First-principles data

FeH2 (iron dihydride) (space group I4/mmm, tetragonal); r²SCAN; V/N: 6.2 Å^3/atom
RhZn (space group Pm-3m); r²SCAN; V/N: 13.3 Å^3/atom
Ca2Ir2Ge (space group C2/c, monoclinic); r²SCAN; V/N: 20.8 Å^3/atom
K2TiTe3 (space group Cmc21, orthorhombic); PBE; V/N: 38.7 Å^3/atom
Li2Mn3AlO8 (space group C2/m); r2SCAN+U; V/N: 9.7 Å^3/atom
CsLiMn2As2 (space group P4mm); r2SCAN+rVV10; V/N: 25.0 Å^3/atom
V8O9 (space group Cm, monoclinic); r2SCAN+U; V/N: 10.2 Å^3/atom
Sr2FeO4 (space group C2/m, monoclinic); r2SCAN+U; V/N: 15.9 Å^3/atom